DFT results

Task: estimate the HSE06 on r2SCAN geometries result for an O atom (bonded to 1 In, 1 Ga and 1 Zn; 3.08 Å from the defect) at an O vacancy holding one H (charge -1; as H on metal; the missing O was bonded to 1 In and 3 Zn; nearest metals Zn at 1.7 Å, Zn at 1.9 Å, Zn at 2.6 Å, In at 3.1 Å and Ga at 3.3 Å) in amorphous InGaZnO4 (remark: such values missed their lab check; a learned potential made the glass; metals trap two of the electrons, and in HSE06 such forms are almost never as stable as charge +1).
Answer: ¹⁷O QCC (C_Q) 5.13 MHz